DFT results

Crystal, Symmetry, Method, Result
hexagonal Ba2Ir, P6_3mc, PBEsol, "elastic constant C33 8.82 GPa; elastic constant C44 3.54 GPa; Drude plasma energy (mean over directions) 2.676 eV; Drude plasma energy (in the basal plane) 2.536 eV; Drude plasma energy (along c) 2.936 eV; resistivity times mean free path, ρλ (mean over directions) 28.02 10⁻¹⁶ Ω m²"
hexagonal BaLiSi, P6_3/mmc, PBEsol, "elastic constant C33 27.56 GPa; elastic constant C44 3.24 GPa; Drude plasma energy (mean over directions) 2.925 eV; Drude plasma energy (in the basal plane) 3.006 eV; Drude plasma energy (along c) 2.758 eV; resistivity times mean free path, ρλ (mean over directions) 13.60 10⁻¹⁶ Ω m²"
tetragonal MoRu3Ge2, P4/mmm, SG4, elastic constant C33 401.0 GPa; elastic constant C44 104.7 GPa; Poisson's ratio (Hill average) 0.313; longitudinal speed of sound in a polycrystal 6.202 km/s; transverse speed of sound in a polycrystal 3.238 km/s; elastic Debye temperature 450.5 K
rhombohedral ruthenium monosilicide, R-3m, PBEsol, elastic constant C33 388.8 GPa; elastic constant C44 159.0 GPa; Poisson's ratio (Hill average) 0.311; longitudinal speed of sound in a polycrystal 7.086 km/s; transverse speed of sound in a polycrystal 3.711 km/s; elastic Debye temperature 534.9 K
tetragonal Sc3MgIn2, P4/mmm, PBEsol, "elastic constant C33 79.70 GPa; elastic constant C44 66.02 GPa; Drude plasma energy (mean over directions) 2.591 eV; Drude plasma energy (in the basal plane) 2.877 eV; Drude plasma energy (along c) 1.893 eV; resistivity times mean free path, ρλ (mean over directions) 22.43 10⁻¹⁶ Ω m²"
tetragonal MgTiZn, P4/nmm, N12, elastic constant C33 111.4 GPa; elastic constant C44 73.34 GPa; Poisson's ratio (Hill average) 0.232; longitudinal speed of sound in a polycrystal 5.541 km/s; transverse speed of sound in a polycrystal 3.272 km/s; elastic Debye temperature 418.1 K
VNb5N6, R32, PBEsol, elastic constant C33 818.2 GPa; elastic constant C44 231.9 GPa; Poisson's ratio (Hill average) 0.227; longitudinal speed of sound in a polycrystal 8.902 km/s; transverse speed of sound in a polycrystal 5.293 km/s; elastic Debye temperature 801.8 K
CoAl5, P4/mmm, PBEsol, "elastic constant C33 166.6 GPa; elastic constant C44 34.87 GPa; Drude plasma energy (mean over directions) 6.535 eV; Drude plasma energy (in the basal plane) 7.014 eV; Drude plasma energy (along c) 5.454 eV; resistivity times mean free path, ρλ (mean over directions) 9.658 10⁻¹⁶ Ω m²"